Computed values

Compound, Case, Functional, Remark, Standard Gibbs energy change at 25 °C [kJ/mol]
"aqueous conversion of [SbCl3(H2O)] (seesaw, singlet) to [SbCl3] (trigonal pyramidal, singlet)", liquid water as the balancing species, PBE0-D3(BJ)/SMD//B3LYP-D4 with no outer waters, not checked against measurements, -2.3